Simulation summary

As substituting for Si at the coincidence interface of Si-terminated CoSi2(111) with Si-terminated 3C-SiC(111), most stable site, one solute atom per 1.10 nm², matched at 9:13 surface cells, rotated by 13.9°, SiC strained by 1.5% and 1.5% | r2SCAN meta-GGA (remark: an idealized interface, with no sites tried inside the SiC) | shortest As-Co distance from the solute: 2.29 Å | shortest As-Si distance from the solute: 2.36 Å | Bader charge of the As solute: -0.63 e | Hirshfeld magnetic moment of the As solute: 0.00 μB | Voronoi volume of the As solute: 15.3 Å³